Rh–Bi pair (neutral atoms, isolated), lowest electronic state found, the interaction energy over the bare nuclei's repulsion by scalar-relativistic r2SCAN (remark: not checked against measurements; lacks spin-orbit coupling, which matters here) -> screening function (2 Å apart) 2.76e-05, screening function (2.2 Å apart) -5.42e-05, screening function (2.4 Å apart) -8.63e-05